Calculated properties

Task: estimate the r²SCAN+rVV10 result for HfO2 (100) (P42/nmc) grown on MnTiO3 (01-12) (R-3).
Answer: work of interfacial separation 2.15 J m-2, closest atomic contact across the interface 1.80 Å and interfacial dipole shift -0.79 eV

Q: What does r²SCAN+rVV10 give for P-4m2 InGaP2(112) [zincblende (110)] on F-43m ScPtSb(110)?
A: The work of interfacial separation is 1.32 J m-2, the closest atomic contact across the interface is 2.42 Å and the interfacial dipole shift is 0.39 eV.

Q: What does r²SCAN+rVV10 give for InVO4 (001) (Cmcm) grown on GeO2 (100) (P42/mnm)?
A: The work of interfacial separation is 1.05 J m-2, the closest atomic contact across the interface is 1.87 Å and the interfacial dipole shift is -1.95 eV.

Task: estimate the r²SCAN+rVV10 result for Fm-3m Co2MnGa(110) on F-43m GaP(110) (remark: this method failed a lab check: work of separation).
Answer: work of interfacial separation 2.68 J m-2

Task: estimate the r²SCAN+rVV10 result for the LiYF4 (112) (scheelite type)/Bi (0001) interface (remark: this method failed a lab check: a work of adhesion's change between two substrates).
Answer: work of separation (WoS) 0.22 J m-2, work of adhesion (lesser of the work of separation and twice the metal surface energy) 0.22 J m-2 and Young contact angle θY 107 deg

Task: estimate the r²SCAN+rVV10 result for P63/mmc VP(10-10) on P63/mmc Lu(0001).
Answer: work of interfacial separation 3.10 J m-2, closest atomic contact across the interface 2.62 Å and work function difference (film minus the substrate) 1.33 eV

Task: estimate the r²SCAN+rVV10 result for P63/m Sr3GaN3(0001) on R-3m Cs2O(0001).
Answer: work of interfacial separation 0.25 J m-2, closest atomic contact across the interface 3.66 Å and interfacial dipole shift 0.59 eV

Q: What does r²SCAN+rVV10 give for HoHg (110) (Pm-3m) grown on RbLaS2 (10-14) (R-3m) (remark: this method failed a lab check: work of separation)?
A: The work of interfacial separation is 0.76 J m-2.

Task: estimate the r²SCAN+rVV10 result for PtSi (101) (Pnma) grown on CuInSe2 (101) (I-42d) (remark: this method failed a lab check: work of separation).
Answer: work of interfacial separation 1.18 J m-2

Q: What does r²SCAN+rVV10 give for PtSn2 (111) (Fm-3m) grown on Ca3Ti2O7 (100) (Cmc21) (remark: this method failed a lab check: work of separation)?
A: The work of interfacial separation is 0.80 J m-2.

Task: estimate the r²SCAN+rVV10 result for Fm-3m BaO(100) on P-4m2 InGaSb2(001) [zincblende (100)].
Answer: work of interfacial separation 0.79 J m-2, closest atomic contact across the interface 1.89 Å and interfacial dipole shift -3.04 eV

Q: What does r²SCAN+rVV10 give for MoTe2 (001) (P21/m) grown on ThGe (100) (Fm-3m)?
A: The work of interfacial separation is 0.77 J m-2, the closest atomic contact across the interface is 3.13 Å and the work function difference (film minus the substrate) is 0.94 eV.

Q: What does r²SCAN+rVV10 give for C (0001) (P63/mmc) grown on GeF2 (011) (P212121) (remark: this method failed a lab check: work of separation)?
A: The work of interfacial separation is 0.27 J m-2.

Task: estimate the r²SCAN+rVV10 result for HfO2 (110) (Fm-3m) grown on Ga2AsP (100) (P-4m2) [zincblende (110)].
Answer: work of interfacial separation 0.87 J m-2, closest atomic contact across the interface 1.87 Å and interfacial dipole shift -0.74 eV

Task: estimate the r²SCAN+rVV10 result for LaCu2 (10-11) (P6/mmm) grown on ScSb (100) (Fm-3m).
Answer: work of interfacial separation 1.51 J m-2, closest atomic contact across the interface 2.56 Å and work function difference (film minus the substrate) -1.17 eV

Q: What does r²SCAN+rVV10 give for NbIr3 (100) (Pm-3m) grown on Cu2ZnGeTe4 (001) (I-4) (remark: this method failed a lab check: work of separation)?
A: The work of interfacial separation is 2.99 J m-2.

Q: What does r²SCAN+rVV10 give for the Si-terminated RuSi (111) (caesium chloride type)/Cu (111) interface?
A: The work of separation (WoS) is 2.94 J m-2, the work of adhesion (lesser of the work of separation and twice the metal surface energy) is 2.94 J m-2, the Young contact angle θY is 54 deg and the interlayer distance at the interface is 1.80 Å.

Task: estimate the r²SCAN+rVV10 result for NbIr (101) (P4/mmm) grown on Si2N2O (010) (Cmc21) (remark: this method failed a lab check: work of separation).
Answer: work of interfacial separation 3.47 J m-2

Task: estimate the r²SCAN+rVV10 result for ScAs (100) (Fm-3m) grown on ZrGeTe4 (010) (Cmc21) (remark: this method failed a lab check: work of separation).
Answer: work of interfacial separation 0.36 J m-2

Task: estimate the r²SCAN+rVV10 result for CoSi (110) (P213) grown on BaSrTi2O6 (100) (I4mm) [perovskite (110)] (remark: this method failed a lab check: work of separation).
Answer: work of interfacial separation 1.39 J m-2

Q: What does r²SCAN+rVV10 give for V3Sb (110) (Pm-3n) grown on Cr2AlC (0001) (P63/mmc)?
A: The work of interfacial separation is 5.26 J m-2, the closest atomic contact across the interface is 2.12 Å and the work function difference (film minus the substrate) is -0.88 eV.

Task: estimate the r²SCAN+rVV10 result for P-3m1 Ni2In3(10-10) on F-43m AlAs(110) (remark: this method failed a lab check: work of separation).
Answer: work of interfacial separation 1.40 J m-2

Q: What does r²SCAN+rVV10 give for Cmcm BaPdS2(110) on P63mc BeO(10-10)?
A: The work of interfacial separation is 0.44 J m-2, the closest atomic contact across the interface is 2.66 Å and the interfacial dipole shift is -0.33 eV.

Task: estimate the r²SCAN+rVV10 result for 6H SiC (0001)B grown on SrBiO3 (011) (P21/c).
Answer: work of interfacial separation 3.32 J m-2, closest atomic contact across the interface 1.51 Å and interfacial dipole shift 1.94 eV

Q: What does r²SCAN+rVV10 give for the Sr-terminated SrHfO3 (010) (orthorhombic perovskite type)/Ru (0001) interface (remark: this method failed a lab check: a work of adhesion's change between two substrates)?
A: The work of separation (WoS) is 1.07 J m-2, the work of adhesion (lesser of the work of separation and twice the metal surface energy) is 1.07 J m-2 and the Young contact angle θY is 132 deg.

Task: estimate the r²SCAN+rVV10 result for YbSi2 (11-21) (P6/mmm) grown on Ta2B (101) (I4/mcm).
Answer: work of interfacial separation 3.93 J m-2, closest atomic contact across the interface 2.05 Å and work function difference (film minus the substrate) 1.23 eV

Task: estimate the r²SCAN+rVV10 result for PdCu3 (110) (Pm-3m) grown on Ta3B2 (110) (P4/mbm).
Answer: work of interfacial separation 4.85 J m-2, closest atomic contact across the interface 2.14 Å and work function difference (film minus the substrate) 0.54 eV

Task: estimate the r²SCAN+rVV10 result for HfO2 (110) (Fm-3m) grown on NiWO4 (120) (P2/c).
Answer: work of interfacial separation 2.03 J m-2, closest atomic contact across the interface 1.84 Å and interfacial dipole shift -1.40 eV

Task: estimate the r²SCAN+rVV10 result for TaO2 (100) (P42/mnm) grown on Ni3B (010) (Pnma).
Answer: work of interfacial separation 2.38 J m-2, closest atomic contact across the interface 1.86 Å and work function difference (film minus the substrate) -0.42 eV

Q: What does r²SCAN+rVV10 give for Fm-3m LaN(100) on P-4m2 InGaP2(001) [zincblende (100)]?
A: The work of interfacial separation is 1.52 J m-2 and the closest atomic contact across the interface is 2.35 Å.

Q: What does r²SCAN+rVV10 give for the Sr-terminated SrHfO3 (101) (orthorhombic perovskite type)/TiN (001) interface (remark: this method failed a lab check: a work of adhesion's change between two substrates)?
A: The work of separation (WoS) is 1.03 J m-2, the work of adhesion (lesser of the work of separation and twice the metal surface energy) is 1.03 J m-2 and the Young contact angle θY is 115 deg.

Q: What does r²SCAN+rVV10 give for Ge (100) (Fd-3m) grown on BaHfN2 (001) (P4/nmm)?
A: The work of interfacial separation is 2.14 J m-2, the closest atomic contact across the interface is 1.97 Å and the interfacial dipole shift is 4.09 eV.